Calculations on TiCaF$_5$ [C2/c, monoclinic] with DFT-HSE06 yield a calculated band gap of 3.3 eV.

With r2SCAN+rVV10, we obtain for GaY$_3$Te$_2$ [Immm, orthorhombic] an elastic constant C$_{11}$ of 90.8 GPa, an elastic constant C$_{12}$ of 20.9 GPa, an elastic constant C$_{13}$ of 62.8 GPa, an elastic constant C$_{22}$ of 165 GPa, an elastic constant C$_{23}$ of 18.9 GPa and an elastic constant C$_{33}$ of 107 GPa.

Calculations on Co$_2$FeV [P4/mmm, tetragonal] with DFT-r2SCAN yield a DOS at the Fermi level of 0.75 per eV per atom.

With DFT-r2SCAN, we obtain for IrRhWNb [I$\bar{4}$m2, tetragonal] a real part of the dielectric function at 633 nm of 13 and an imaginary part of the dielectric constant at a wavelength of 633 nm of 35.

With DFT-r2SCAN, we obtain for PdScP [P2$_1$/m, monoclinic] a CIELAB lightness L* of 75, a color coordinate a* of -1, a CIELAB b* of 0.00 and a CIELAB chroma C* of 1.

With r2SCAN+rVV10, we obtain for Sr$_{10}$As$_4$O$_3$ [I4/mmm, tetragonal] (remark: metallic, and in good metals electrons carry most of the heat) a B/G ratio of 1.77, a speed of sound (longitudinal) of 4.28 km/s, a shear sound velocity of 2.43 km/s, an average acoustic velocity of 2.70 km/s, a T$_D$ of 273 K and a glass limit of κ$_{lat}$ of 0.58 W/m·K.

Calculations on Y5Ge2Bi2 [Cmce] with r2SCAN+rVV10 yield a V$_{zz}$ at the Ge nucleus of 4.10 ×10²¹ V/m², an asymmetry parameter of the electric field gradient at Ge of 0.15, a magnitude of C$_Q$(Ge) of 19.4 MHz, a highest zero-field quadrupole resonance frequency of the Ge nuclei of 3.23 MHz, a V$_{zz}$ at the Bi nucleus of -10.5 ×10²¹ V/m² and an asymmetry parameter of the electric field gradient at Bi of 0.77.

Calculations on Co$_3$O$_2$F$_4$ [P$\bar{1}$, triclinic] with r2SCAN+U yield a shear modulus G of 51.8 GPa, a Young's modulus of 137 GPa, a Poisson's coefficient ν of 0.32, a D$_{calc}$ of 4.79 g/cc, a modulus of hydrostatic compression of 125 GPa and a universal anisotropy factor A$_U$ of 1.9.

With DFT-r2SCAN, we obtain for Ti$_2$S$_3$ (dititanium trisulfide) [P2$_1$/m, monoclinic] a mean Bader basin volume V$_{Bader}$ of Ti of 9.3 Å^3 and a mean Bader basin volume V$_{Bader}$ of S of 23.6 Å^3.

Calculations on CoCsSbCl$_6$ [P312, trigonal] with DFT-HSE06 yield a calculated band gap of 3.5 eV.

Calculations on Rh$_6$WNb [P$\bar{6}$m2, hexagonal] with DFT-r2SCAN yield a NN Rh–Rh separation of 2.69 Å, a W–Rh nearest-neighbor distance of 2.70 Å and a Nb–Rh nearest-neighbor distance of 2.71 Å.

With r2SCAN+rVV10, we obtain for Pu$_2$Tl$_3$O$_7$ [Cmmm, orthorhombic] a total DOS at the Fermi energy calculated with SOC of 0.29 per eV per atom.